At the ωB97M-V without VV10//ωB97X-D3(BJ) level, gaseous TiMeF (name: fluoro(methyl)titanium) shows a dipole moment of 2.63 D.
According to ωB97M-V without VV10//ωB97X-D3(BJ), gaseous Al(Me-amd) (name: (N,N'-dimethylacetamidinato)aluminium) has a dipole moment of 4.38 D.
At the scalar-relativistic r²SCAN level, a single gas-phase pair of neutral Li and Cr atoms (positive sign corresponds to δ+ on Cr, lowest electronic state obtained) shows a dipole moment (0.7 Å apart) of 2.77 D, a dipole moment (0.8 Å apart) of 2.60 D, a dipole moment (0.9 Å apart) of 2.26 D, a dipole moment (1 Å apart) of 1.81 D, a dipole moment (1.1 Å apart) of 1.25 D and a dipole moment (1.2 Å apart) of -1.29 D.
According to scalar-relativistic r²SCAN, an isolated pair of neutral O and S atoms (lowest electronic state found, positive if the S end is positive) has a dipole moment (0.35 Å apart) of -4.47 D, a dipole moment (0.4 Å apart) of -4.43 D, a dipole moment (0.45 Å apart) of -4.43 D, a dipole moment (0.5 Å apart) of -4.47 D, a dipole moment (0.6 Å apart) of -3.08 D and a dipole moment (0.7 Å apart) of -1.62 D.
According to scalar-relativistic r²SCAN, a single gas-phase pair of neutral Ne and Sr atoms (positive sign corresponds to δ+ on Sr, lowest electronic state obtained) has a dipole moment (0.5 Å apart) of 3.37 D, a dipole moment (0.6 Å apart) of 2.10 D, a dipole moment (0.7 Å apart) of 1.04 D, a dipole moment (0.8 Å apart) of 1.15 D, a dipole moment (0.9 Å apart) of 0.42 D and a dipole moment (1 Å apart) of -0.14 D.
At the rev-vdW-DF2 level, gaseous TaBr5, the monomer of Ta2Br10 (from the crystal with space group C2/m, 3 formula units per primitive cell) shows a dipole moment of 0.01 D and a lowest harmonic wavenumber of 36 cm-1.
At the scalar-relativistic r²SCAN level, a single gas-phase pair of neutral Si and Br atoms (positive sign corresponds to δ+ on Br, lowest electronic state obtained) shows a dipole moment (0.5 Å apart) of 1.05 D, a dipole moment (0.6 Å apart) of 1.78 D, a dipole moment (0.7 Å apart) of 2.69 D, a dipole moment (0.8 Å apart) of 3.58 D, a dipole moment (0.9 Å apart) of 3.68 D and a dipole moment (1 Å apart) of 3.61 D.
At the ωB97M-V without VV10//ωB97X-D3(BJ) level, gaseous CH3CCl3 (name: 1,1,1-trichloroethane) shows a dipole moment of 1.74 D and a mean static electronic polarizability of 10.2 Å³.